Computed values

crystal	space group	case	method	remark	result
Si(100)-(2×1) with two H atoms per dimer, one at each end	-	N atom (in C12H30HfN3; bonded to 2 C and Hf; one of 3 alike) of the adsorbed product of the step Si-H* + Hf(NEt2)4 → Si-Hf(NEt2)3* + HNEt2, surface concentration Γ = 0.85 nm⁻²	r²SCAN ΔSCF on r²SCAN+rVV10 geometries	its lab check passed, but had no case like this; the product may have lower forms	N 1s binding energy (referenced to the vacuum level of the adsorbate-free surface, calibrated to one measured line) 402.62 eV
interstitial-type O defect near the boundary of non-crystalline HfO₂ on non-crystalline InGaZn₄O₇	-	a-HfO₂ side, 1.9 Å from interface 1, nearest neighbors 2 Hf and 1 O (q = +2), 4 Hf (q = -2)	HISS	one site in one model; a metastable level in HSE06; the glass itself may hold the carrier; the same calculation in HSE06 missed its lab check	0/-1 trap level above the valence band edge of amorphous InGaZn₄O₇ 2.69 eV
Al₇BN₈	Cm, No. 8	Y incorporated on the Al sublattice, ordered compound, not a random alloy, Wyckoff site 4b, 4 × N at d_avg = 1.90 Å	DD-RSH-CAM	the carriers may be the host's own	(2+/0) thermodynamic transition level above the valence band edge 1.92 eV; (2+/0) thermodynamic transition level below the conduction band edge 4.00 eV; (0/2−) thermodynamic transition level above the valence band edge 5.00 eV; (0/2−) thermodynamic transition level below the conduction band edge 0.92 eV
a free-standing (101) film of 8 cation layers cut from polar orthorhombic (Pca21) HfO2	-	polar axis c, with 3 NH3 taken up on each face per 36 Å² cell	r²SCAN+rVV10	not checked against measurements; it may have no barrier to the lower form; only metastable	mean metal–NH₂ distance for NH₂ bonded to 1 metal atom at the positive polar face 2.13 Å; mean q_Bader of NH₂ bound to 1 cation (P+ surface) -0.65 e; mean Bader charge of NH3 bound to no cations (at the polarization's positive face) 0.01 e; mean metal–NH₃ distance for NH₃ bonded to 1 metal atom at the positive polar face 2.35 Å; mean q_Bader of NH₃ bound to 1 cation (P+ surface) 0.05 e; average metal–oxygen bond distance for O bonded to 3 cations at the positively poled surface 2.11 Å
the reaction Si3H8* → SiH3SiH2SiH2* + H* on Si-terminated IrSi(011) (axes b < a < c)	-	-	harmonic transition-state theory on RPBE//rev-vdW-DF2	an adsorbate has partly split; it probably has a faster way to split; no saddle was found on the path	log10 of the reverse reaction rate per site in s⁻¹ at unit coverages and 300 °C -0.7
MoSi2	-	step along [3-31] on the (110) surface, C11b structure, unreconstructed, one layer high, from the vicinal (2 1 -3) surface with terraces 3.4 Å wide	r²SCAN+rVV10 on rescaled PBEsol geometries	this method missed its lab check	ledge formation energy per edge repeat unit 1352 meV; step formation energy β per unit length 172.7 meV/Å
gas-phase reaction SbCl3(NMe3) → SbCl3 + NMe3	-	-	PBE0-D3(BJ)	not checked against measurements	bond-breaking enthalpy at 298 K 60.2 kJ mol⁻¹; entropy of reaction, ΔS_rxn (T = 298 K, P = 1 bar) 156 J/(mol K)
EtCpH adsorbed on Ru(10-15)	-	EtCpH: 1-ethylcyclopentadiene	r²SCAN+rVV10//rev-vdW-DF2	the same calculation in rev-vdW-DF2 missed its lab check on binding energies	adsorption Gibbs free energy ΔG_ads(T, p) at T = 200 °C and p = 10 Pa, harmonic approximation -2.05 eV; adsorption Gibbs free energy ΔG_ads(T, p) at T = 300 °C and p = 10 Pa, harmonic approximation -1.76 eV; adsorption Gibbs free energy ΔG_ads(T, p) at T = 400 °C and p = 10 Pa, harmonic approximation -1.47 eV
SiH2(NEt2)2 adsorbed on a free monolayer of MoS2	-	undissociated, 0.72 molecules/nm²	r²SCAN+rVV10	-	shortest nonbonded distance from H of the adsorbed species to S of the substrate surface 2.77 Å
gamma-InSe	-	C incorporated on the Se sublattice, Wyckoff 3a site, 3-fold coordinated by In, mean neighbour distance 2.65 Å	HSE06	-	ZPL of the conduction-band-to-defect transition (initial charge state 0) 0.90 eV; Franck–Condon shift for electron capture at charge 0 0.11 eV; peak photon energy emitted if electron capture by the 0 charge state is radiative 0.79 eV; free-to-bound emission linewidth at 300 K (electron capture in charge state 0) 0.18 eV
bare Cu(111) vs. methylated amorphous SiO₂ standing in for SiOCH, σ(Si-CH₃) = 2.8 nm⁻², σ(OH) = 1.4 nm⁻²	-	initial uptake of bis(ethylcyclopentadienyl)ruthenium after the inhibitor (dimethylamino)dimethyl(3,3,3-trifluoropropyl)silane (100 Pa; a layer with a one-molecule gap in each cell wherever it stays, which leaves SiOCH with none), precursor pressure of 10 Pa	transition-state theory on r²SCAN+rVV10 (no better than guessing on published processes)	this method missed its lab check on sticking probabilities; first steps on ideal surfaces, not a film's selectivity; one patch of a glass that a learned potential made; the slab may have a lower form; this approach missed its lab check on selectivity; uptake on Cu(111) may be too high; uptake on SiOCH may be too high	log10 of the Cu(111)/SiOCH uptake rate ratio at 250 °C 15.8; log10 of the Cu(111)/SiOCH uptake rate ratio at 350 °C 12.6
bare Cu(100) surface	-	ordered monolayer of the phosphonic acid C6H7O3P (R-PO(OH)2 → RPO3H* + ½ H2, R = phenyl)	rev-vdW-DF2	this kind of calculation missed its lab check; at one density or more, a proton has passed between the heads, so the equation gives their average form	most stable coverage by energy per molecule (among 3.94, 4.51 and 5.26) 3.94 molecules/nm²
intermetallic Au₂HfAl	Fm3̄m, No. 225	r2SCAN-optimized geometry	r²SCAN + spin-orbit coupling	the lattice has imaginary phonons at 295 K in one or more functionals	specific Sharvin conductance, (001) plane 0.516 ×10¹⁵ S/m²; specific Sharvin conductance, (110) plane 0.545 ×10¹⁵ S/m²; specific Sharvin conductance, (111) plane 0.581 ×10¹⁵ S/m²
Hf₆NiSb₂ (hafnium nickel antimonide)	P6̄2m, No. 189	r2SCAN-optimized geometry	LAK + Boltzmann transport with a constant relaxation time	the same calculation in r2SCAN missed its lab check on Hall coefficients for a constant mean free path; so anisotropic that a polycrystal's value can lie far from the mean	ordinary Hall effect (OHE) coefficient in a weak a-axis magnetic field at 295 K (negative for electrons) -2.23 ×10⁻¹⁰ m³/C; ordinary Hall resistivity per unit field ρH/B at 295 K for weak B along c (negative for electron-like conduction) 35.4 ×10⁻¹⁰ m³/C; ordinary Hall coefficient R0 in the weak-field limit at 295 K, averaged over directions (negative for electron-like carriers) 10.3 ×10⁻¹⁰ m³/C
single oxygen vacancy flanked by 2 N that substitute for 2 O, near the interface of amorphous Al₂O₃ on amorphous InGaZnO₄	-	5.1 angstroms inside the Al₂O₃ (amorphous) from interface 1	HSE06	one site in one model; a nearby site is lower; a lower state of another sort isn't counted; a lower structure may be missing; includes a wider rearrangement of the stack; not checked against measurements	reaction energy of passivation referenced to N₂ and O₂ molecules (exothermic < 0), Fermi level at amorphous InGaZnO₄ mid-gap 7.90 eV
hydroxylated m-ZrO₂(1̄11) with 4.5 bridging OH/nm²	-	reaction [C2H5O]* + Hf(NMe2)4 → NMe2* + [C2H5O]Hf(NMe2)3 (Hf(NMe2)4 = tetrakis(dimethylamido)hafnium) at a full inhibitor layer of ethanol (bound by EtOH + OH* → C2H5O* + H2O; 4.5 per nm²), less one molecule per cell,, 1.33 nm² periodic slab, gas held at 10 Pa	transition-state theory on rev-vdW-DF2//r²SCAN+rVV10	not checked against measurements; a higher saddle may lie on the way; no saddle was found; the products lie above the transition state; with estimated vibrations	log10 of net reaction events per site per second at 150 °C, disregarding competing reactions -19.0; log10 of net reaction events per site per second at 250 °C, disregarding competing reactions -14.8; log10 of net reaction events per site per second at 350 °C, disregarding competing reactions -11.9
α-cristobalite SiO₂(101) with an initial single-silanol density of 4.9 nm⁻², following HF adsorption at 0.6 nm⁻²	-	reaction HF(g) → HF(surface, split or whole), 1.63 nm² surface cell	HSE06//r²SCAN+rVV10	not checked against measurements	mean reaction energy between zero coverage and this coverage -0.94 eV
free-standing wurtzite (P6_3mc) ZnO(0001) slab with 7 cation layers	-	clean surface	r²SCAN+rVV10	not checked against measurements	mean Bader charge of the cations in cation layer 7 from the face the polarization points toward 1.34 e
layered hexagonal (held flat) Al0.75Sc0.25N with La on 16.7% of the cation sites	-	clamped to the wurtzite phase's (0001) plane at -2% biaxial strain, one quasi-random Al28Sc12La8N48 cell	HSE06 on r²SCAN+rVV10 geometries	this method missed its lab check	calculated E_gap (counting any defect levels) 2.82 eV
In-Ga-Zn oxide (amorphous, 10:1:1 metal atomic ratio)	-	O atom (neighbours In at 2.11 Å (which has 5 O), In at 2.19 Å (6 O), In at 2.24 Å (5 O), In at 2.33 Å (6 O)), quenched sample no. 1, free of defects, convolved with a 1 eV broadening function, energies calibrated on the observed peak of ZnO	r²SCAN with half a core hole	not checked against measurements; a learned potential made the glass	oxygen K-edge photoabsorption cross section at peak 1 of 2 1.11 Mb; peak absorption cross section at the oxygen K edge (2nd peak out of 2) 1.00 Mb
AlN (aluminum nitride)	-	interstitial Ge atom, lowest-energy structure on the migration pathway	PBEsol	a rival form or path lies close; not checked against measurements	lowest principal elastic dipole moment at charge 0 (positive sign: defect expands the lattice) 24.5 eV; P2 (q = 0), elastic dipole tensor eigenvalue with P1 ≤ P2 ≤ P3 (positive for expansion) 28.1 eV; largest principal value of the elastic dipole tensor in charge state 0 (positive for lattice expansion) 33.3 eV
Si₄O₅N₂ in the amorphous state	-	one CH4 molecule, at the transition state in one cell's bottleneck window, ringed by 6 silicon, 1 nitrogen and 5 oxygen atoms, centered 2.07 Å from the nearest atom of the unperturbed matrix, closest approach 1.82 Å between hydrogen and oxygen	r²SCAN+rVV10	a learned potential made the glass	13th largest harmonic wavenumber of the guest species with the host immobilized 480 cm^-1; 14th largest harmonic wavenumber of the guest species with the host immobilized 310 cm^-1
surface reaction SiHF_ads → SiF_ads + H_ads on single-crystal Rh(211)	-	-	non-spin-polarized r²SCAN+rVV10//rev-vdW-DF2	the same calculation in rev-vdW-DF2 missed its lab check; these minima needn't be the lowest	forward reaction barrier relative to the local minimum directly before the TS 0.102 eV; intrinsic reverse barrier from the local minimum adjoining the transition state on the product side 0.482 eV
interstitial Al atom in OSG (SiCOH) with two methyl groups per three Si atoms	-	charge q = +1, average of all cells	PBEsol on r²SCAN geometries	not checked against measurements; the glass is a bond-switching model; charge or spin leaves the guest in some cells; a lower path may be missing	ΔE‡ for 10 Å migration from the lowest-energy site 3.12 eV